r²SCAN gives SrVO3 (P21/m) a cell length a of 5.835 Å, a cell length b of 4.002 Å and a unit cell dimension c of 6.917 Å.
HSE predicts that Cd substituting for Zr in orthorhombic CaZrO3 (Pnma) (1 in 8) has a cell length a of 5.766 Å, a cell length b of 8.018 Å, a unit cell dimension c of 5.578 Å, a mean distance between the dopant and its 6 nearest neighbours of 2.160 Å and a volumetric strain based on volume per atom of 0.385 %.
r²SCAN predicts that Ta on the Zr site (15-fold site) in Zr5Ge3 (P6_3/mcm) (x_Ta = 5%) has a cell length a of 8.067 Å, a unit cell dimension c of 5.600 Å, a mean distance between the dopant and its 15 nearest neighbours of 3.223 Å and a volumetric strain based on volume per atom of -0.901 %.
r²SCAN predicts that Nb5AlSn2 (C2/c) (remark: doubtful: the cells may differ in a second way, such as a distortion that only some of them made, so their differences needn't come from the stated change) has a cell length a of 11.84 Å, a cell length b of 10.69 Å and a unit cell dimension c of 5.177 Å.
r²SCAN predicts that Cs2CuAuBr6 (I4/mmm) has a cell length a of 7.672 Å and a unit cell dimension c of 11.31 Å.
GGA-PBEsol gives Na2MnSnSe4 (I-4) a cell length a of 6.823 Å and a unit cell dimension c of 9.658 Å.
r²SCAN gives NiAl3 (Pmmm) a cell length a of 2.774 Å, a cell length b of 3.652 Å and a unit cell dimension c of 5.431 Å.
r²SCAN predicts that a nanosheet of Sb4Se3Te3 has a cell length a of 4.168 Å, a cell length b of 7.217 Å and a vertical height h between the lowest and highest atoms of 7.141 Å.
r²SCAN predicts that N substituting for O (site 1 of 4) in HfVSi2O7 (C2) (1 in 21) has a cell length a of 6.545 Å, a cell length b of 8.393 Å, a unit cell dimension c of 4.645 Å, a mean distance between the dopant and its 2 nearest neighbours of 1.646 Å and a volumetric strain based on volume per atom of -2.367 %.
GGA-PBEsol predicts that Cl on the Se site (3-fold site) in Cr4SbSe8 (R-3m) (substitution level 1/16) has a cell length a of 7.185 Å, a unit cell dimension c of 19.68 Å, a mean distance between the dopant and its 3 nearest neighbours of 2.490 Å and a volumetric strain based on volume per atom of 0.576 %.
HSE predicts that Cl on the F site (site 2 of 3) in CsY2F7 (Cmmm) (substitution level 1/21) has a cell length a of 6.992 Å, a cell length b of 11.51 Å, a unit cell dimension c of 4.515 Å, a mean distance between the dopant and its 2 nearest neighbours of 2.633 Å and a volumetric strain based on volume per atom of 1.508 %.
r²SCAN gives CoSn4 (P4/nbm) a cell length a of 6.213 Å, a unit cell dimension c of 5.768 Å, a volumetric mass density of 7.961 g/cm^3, a mean nearest-neighbor separation of 2.679 Å and a separation of the closest pair of atoms of 2.679 Å.
r²SCAN gives Cd on the Zn site in LiNbO3-type zinc metastannate (R3c) (substitution level 1/8) a cell length a of 5.316 Å, a unit cell dimension c of 14.06 Å, a mean distance between the dopant and its 3 nearest neighbours of 2.158 Å and a volumetric strain based on volume per atom of 1.494 %.
r²SCAN predicts that Co on the Ni site in inverse spinel nickel ferrite (Imma) (substitution level 1/4) has a cell length a of 5.945 Å, a cell length b of 5.901 Å, a unit cell dimension c of 8.300 Å, a mean distance between the dopant and its 6 nearest neighbours of 1.927 Å and a volumetric strain based on volume per atom of -1.310 %.
r²SCAN gives In substituting for Al (site 2 of 2) in D022 NbAl3 (I4/mmm) (6.67% In) a cell length a of 3.855 Å, a unit cell dimension c of 8.658 Å, a mean distance between the dopant and its 12 nearest neighbours of 2.887 Å and a volumetric strain based on volume per atom of 2.031 %.
r²SCAN predicts that Sb substituting for Ca in CaTeO4 (P2/c) (1 in 8) has a cell length a of 5.194 Å, a cell length b of 5.772 Å, a unit cell dimension c of 5.308 Å, a mean distance between the dopant and its 6 nearest neighbours of 2.278 Å and a volumetric strain based on volume per atom of 0.438 %.
r²SCAN gives I on the Cl site (1-fold site) in K2NbCl6 (potassium hexachloroniobate(IV)) (P4/mnc) (substitution level 1/24) a cell length a of 6.945 Å, a unit cell dimension c of 10.42 Å, an average distance from the impurity site to its closest neighbour of 2.784 Å and a volumetric strain based on volume per atom of 2.785 %.
r2SCAN+D3(BJ) gives Lu on the Hf site in HfTiTe4 (P2/m) (substitution level 1/4) a cell length a of 6.618 Å, a cell length b of 3.909 Å, a unit cell dimension c of 6.771 Å, a mean distance between the dopant and its 6 nearest neighbours of 2.945 Å and a volumetric strain based on volume per atom of 0.998 %.
HSE gives Au on the Ta site in M-type lutetium tantalate (substitution level 1/4) a cell length a of 6.846 Å, a cell length b of 10.80 Å, a unit cell dimension c of 5.021 Å, a mean distance between the dopant and its 4 nearest neighbours of 1.975 Å and a volumetric strain based on volume per atom of 0.260 %.
r²SCAN predicts that In on the Si site in CoSi4 (I4/mmm) (substitution level 1/20) has a cell length a of 3.753 Å, a unit cell dimension c of 10.18 Å, a mean distance between the dopant and its 8 nearest neighbours of 2.679 Å and a volumetric strain based on volume per atom of 2.913 %.
r²SCAN gives Cu on the Zn site in VIr2Zn (P4/mmm) (substitution level 1/8) a cell length a of 2.818 Å, a unit cell dimension c of 6.868 Å, a mean distance between the dopant and its 12 nearest neighbours of 2.705 Å and a volumetric strain based on volume per atom of -0.288 %.
GGA-PBEsol gives a slab cut parallel to the (001) plane of NiCuTe (thickness ≈ 12 Å, indices referred to the ordered cell) a cell length a of 4.016 Å, a mean nearest-neighbor separation of 2.518 Å and a vertical height h between the lowest and highest atoms of 9.172 Å.
r²SCAN predicts that Y6GaTe5 (C2/m) has a cell length a of 7.551 Å, a cell length b of 13.01 Å, a unit cell dimension c of 7.528 Å, a volumetric mass density of 5.911 g/cm^3, a mean nearest-neighbor separation of 2.948 Å and an angle between the a and c axes of the conventional cell of 109.5 °.
r²SCAN predicts that Ta on the W site in K3HWOS4 (Pmn2_1) (substitution level 1/4) has a cell length a of 9.629 Å, a cell length b of 6.424 Å, a unit cell dimension c of 8.138 Å, an average distance from the impurity site to its closest neighbour of 1.782 Å and a volumetric strain based on volume per atom of 0.326 %.
r²SCAN predicts that Ga2Al3N5 (C2/m) has a cell length a of 9.199 Å, a cell length b of 4.108 Å and a unit cell dimension c of 6.501 Å.
r²SCAN gives WPd4 (I4/m) a cell length a of 6.215 Å, a unit cell dimension c of 3.831 Å, a volumetric mass density of 13.68 g/cm^3, a mean nearest-neighbor separation of 2.714 Å and a separation of the closest pair of atoms of 2.712 Å.
r²SCAN gives Si on the P site in In4N2PAs (P-42m) (substitution level 1/4) a cell length a of 5.471 Å, a unit cell dimension c of 5.585 Å, a mean distance between the dopant and its 4 nearest neighbours of 2.545 Å and a volumetric strain based on volume per atom of 0.492 %.
r²SCAN gives Nb3Mn2Ru (P4/mmm) a cell length a of 3.082 Å and a unit cell dimension c of 9.302 Å.
r²SCAN gives FrAg2CuS2 (C2/m) a cell length a of 9.586 Å, a cell length b of 5.914 Å, a unit cell dimension c of 6.573 Å, a volumetric mass density of 5.050 g/cm^3, a mean nearest-neighbor separation of 2.486 Å and a mean bond length at the S site for 3-fold coordination of 2.310 Å.
r2SCAN+D3(BJ) gives Sn2PtS6 (C2/m) a cell length a of 13.12 Å, a cell length b of 3.623 Å and a unit cell dimension c of 8.419 Å.
r²SCAN gives Ti2TaMo3 (P3m1) a cell length a of 4.575 Å, a unit cell dimension c of 5.343 Å, a volumetric mass density of 9.678 g/cm^3, a mean nearest-neighbor separation of 2.660 Å and a separation of the closest pair of atoms of 2.654 Å.
GGA-PBEsol predicts that a sheet of Ge2SSe has a cell length a of 4.030 Å, a cell length b of 7.691 Å and a vertical height h between the lowest and highest atoms of 2.659 Å.